First-principles data

| Formula | Symmetry | System | Theory | Remark | Orbital contribution to the transverse MR ratio (3-axis avg., B·λ = 100 T·nm) [%] | Orbital contribution to the transverse MR ratio (3-axis avg., B·λ = 1000 T·nm) [%] | Orbital contribution to the longitudinal magnetoresistance at Bλ = 100 T nm, averaged over x, y and z [%] | Orbital contribution to the longitudinal magnetoresistance at Bλ = 1000 T nm, averaged over x, y and z [%] |
|---|---|---|---|---|---|---|---|---|
| CoYSi2 | Cmcm | r2SCAN cell and atomic positions, with b > a > c | PBEsol + Boltzmann transport with a constant mean free path | not checked against measurements | 1.3 | 38 | 0.65 | 15 |
| Nb2Be17 | R-3m | r2SCAN structure | PBEsol + Boltzmann transport with a constant mean free path | not checked against measurements | 1.8 | 46 | 1.2 | 34 |
| LuMo6S8 | R-3 | r2SCAN structure | r2SCAN + Boltzmann transport with a constant mean free path | not checked against measurements | 1.2 | 29 | 0.45 | 15 |
| SnPtLu | P-62m | relaxed using the r2SCAN functional | HSE06 + Boltzmann transport with a constant mean free path | not checked against measurements | 0.32 | 14 | 0.11 | 3.8 |